DFT results

According to HSE06 hybrid DFT, LaMnGe (lanthanum manganese germanide) (P4/nmm) has a net magnetic moment μ of 1.27 μB per atom.